Compound	Symmetry	Case	Method	Remark	Result
Ba2ScCAs	P-6m2	(11-20) surface, 8.3 Å film	DFT (PBE)	-	density of electronic states g(E) within roughly 0.2 eV on either side of the Fermi level 0.771 states/eV per atom
bcc In	-	-	DFT (r2SCAN)	-	density of electronic states g(E) within roughly 0.2 eV on either side of the Fermi level 0.440 states/eV per atom; avg. Fermi velocity vF 15.87 10⁵ m/s
Cr	No. 229	-	WC	-	density of electronic states g(E) within roughly 0.2 eV on either side of the Fermi level 0.698 states/eV per atom; avg. Fermi velocity vF 5.309 10⁵ m/s
TaNb2C3	No. 139	(001) facet, slab thickness = 6.7 Å	DFT (r2SCAN)	-	density of electronic states g(E) within roughly 0.2 eV on either side of the Fermi level 0.338 states/eV per atom
WMoGe2Si2	No. 65	-	DFT (PBE)	-	density of electronic states g(E) within roughly 0.2 eV on either side of the Fermi level 0.162 states/eV per atom; modulus of rigidity (Hill average) 160.5 GPa; Hill-averaged Young's modulus 375.0 GPa; Poisson's ratio (Hill) 0.168; longitudinal sound velocity vl (polycrystalline) 6.622 km/s; isotropic aggregate VS 4.183 km/s
NbSSe	P-3m1	sheet, 4 layers	DFT (LDA)	-	density of electronic states g(E) within roughly 0.2 eV on either side of the Fermi level 0.880 states/eV per atom
YCI	No. 12	-	DFT (LDA)	-	density of electronic states g(E) within roughly 0.2 eV on either side of the Fermi level 0.280 states/eV per atom
ScNbSi4	No. 38	-	DFT (LDA)	doubtful	density of electronic states g(E) within roughly 0.2 eV on either side of the Fermi level 0.211 states/eV per atom